Calculated properties

one-shot HSE06 on r²SCAN+rVV10 orbitals and geometries predicts that a free-standing (101) film of 6 cation layers cut from tetragonal (P42/nmc) HfO2 (indexed on a 3.6 × 3.6 × 5.2 Å cell, bare, doped with 2 Lu for Hf and 1 O vacancy per 45 Å² cell, dopants in the middle layers) (remark: not checked against measurements; includes the doped film's leaving its phase) has a solution energy (taking up bixbyite Lu2O3 and giving off monoclinic HfO2) of -0.593 eV per Lu.
r²SCAN+rVV10 with HSE06 band edges gives Cl on Se's site in 2H-MoSe2 (P63/mmc) (remark: a charge may not be stable; this method missed its lab check) a lowest stable charge of -1 e.
DD-PBE0 gives vacant O site in amorphous In–Ga–Zn oxide (In:Ga:Zn = 1:3:6) (simulation cell of 154 atoms, sample ID 8, Fermi level at the conduction band bottom, energies vs. ½O2) (remark: a learned potential made the glass; not checked against measurements) a formation energy at the most stable site (charge +2) of 3.54 eV and a formation energy at the most stable site (charge 0) of 2.64 eV.
PBEsol on r²SCAN+rVV10 geometries predicts that anatase TiO2 with 1 Si for Ti in 8 formula units ((001) film at -2% biaxial strain, space group P-42m, the ideal anatase cell's axes a ≤ b) (remark: this method missed its lab check; its symmetry isn't settled) has an optical permittivity along a of 6.35, an optical permittivity along b of 6.35 and an optical permittivity along c of 5.93.
r²SCAN + a Boltzmann size-effect model predicts that tetragonal Mo5Si3 (I4/mcm, #140) ((100) single crystal, transport along [001], fully diffuse surface scattering (p = 0)) (remark: not checked against measurements; its bulk resistivity comes from a calculation that missed its lab check) has a square-wire resistivity at 295 K (5 nm wide) of 81.6 μΩ cm, a square-wire resistivity at 295 K (10 nm wide) of 64.2 μΩ cm and a square-wire resistivity at 295 K (20 nm wide) of 55.8 μΩ cm.
rev-vdW-DF2 gives the fragmentation of adsorbed CH2OH into CH2 and OH adspecies on Si-terminated NbSi2(10-12) (remark: not checked against measurements) a reaction energy (each species adsorbed separately) of -1.45 eV.
r²SCAN ΔSCF on r²SCAN+rVV10 geometries gives an S atom (in CH3O3S; bonded to 3 O and C) of reacted MeSO3H (split into CH3O3S (on Si) and H (on N)) on a-Si3N4 with 4.3 NH2/nm² and 4.3 NH/nm² (at a coverage of 0.86/nm²) (remark: its lab check passed, but had no case like this; one small patch, and a learned potential made the glass; the surface is metastable, as it has a lower form; other products may be lower) a core-level S 2p3/2 binding energy (from the vacuum level of the adsorbate-free surface, calibrated to one measured line) of 173.22 eV.
rev-vdW-DF2 gives the elementary step C2H4* → CH2CH* + H* at the Al/Rh-terminated (110) surface of RhAl (remark: not checked against measurements) a reaction energy (each species adsorbed separately) of 0.27 eV.